Calculated properties

compound, case, method, remark, shift of the vacuum level by the adsorbate (relative to the adsorbate-free surface) [eV]
α-cristobalite SiO2(101) with 4.9 single silanols per nm², "adsorbed product of the step O-H* + VCl4 → O-VCl3* + HCl, coverage 0.61 per nm²", r2SCAN on r2SCAN+rVV10 geometries, the product may have lower forms, 0.46
"HfO2(-111) (monoclinic, hydroxylated, 2.3 terminal OH nm⁻² + 2.3 bridging OH nm⁻²)", "reacted SF4 (split into F3S (on O) and F (on Hf)), adsorbate coverage of 0.76 per nm²", r2SCAN on r2SCAN+rVV10 geometries, other products may be lower, 0.52
bare α-Al2O3(0001), "intact adsorbed SiH2(NMe2)2, coverage 0.73 per nm²", r2SCAN on r2SCAN+rVV10 geometries, "partly dissociated, with a bond stretched by over 18%; a bond of the surface opens", -0.41
bare Ge(100) p(2×2) surface with tilted dimers, "intact adsorbed WF6, adsorbate coverage of 0.78 per nm²", r2SCAN on r2SCAN+rVV10 geometries, "partly dissociated, with a bond stretched by over 18%", 0.79
(0001) surface of β-Si3N4 with OH and NH coverages of 6.0 and 6.0 nm⁻², "reacted Hf(NEtMe)4 (turned into C12H33HfN4 (with H from the slab, on O)), adsorbate coverage of 0.67 per nm²", r2SCAN on r2SCAN+rVV10 geometries, "the surface is metastable, as it has a lower form; other products may be lower", -1.01